| formula | case | theory | result |
|---|---|---|---|
| first transition state in the aqueous cleavage of the Sn-O bond of Sn(CH3)(OH)2-OSn(OH)2CH3 (a cluster model of a tin-oxo resist) by oxalic acid | 3 further explicit waters, etchant at 1 mol/L, a path on which the metal first binds the new group; at this point: Sn-O forms | B3LYP-D4/C-PCM | d(Sn–O) for the bond to the leaving group 2.092 angstrom; absolute value of the imaginary frequency 57 cm⁻¹; tin–oxygen separation along the forming bond 2.557 angstrom; angle θ between the incipient bond and the bond to the leaving group (LG) 66 deg |
| intermediate for Sn-O bond breaking in aqueous H3PO4 etching of SnO (cluster model Sn(OH)-OSnOH) | 3 further explicit waters, etchant at 1 mol/L, a path on which the metal first binds the new group; at this point: with the bond whole and a new group other than water on the metal | B3LYP-D4/C-PCM | d(Sn–O) for the bond to the leaving group 2.209 angstrom |